DFT results

r2SCAN on HSE06 geometries run on wurtzite GaN (P63mc), Al_{Ga}–Li_{Ga} complex, charge 0, spin 1, about C1 symmetry, nucleus: Ga with 4 N at 1.93 to 1.95 Å, 1.95 Å from the atom with the most spin, the lower in isotropic coupling's size of 2 such (remark: the isotropic part lacks core polarization; in a test radical the isotropic part was over 25% off the all-electron value) finished: ⁶⁹Ga isotropic hyperfine coupling = -48.8 MHz, ⁶⁹Ga anisotropic hyperfine parameter b (A∥ = a + 2b) = -0.59 MHz